First-principles data

Calculations on ThSbN [P4/nmm] with r2SCAN yield a net magnetization of 0.00 μB per atom.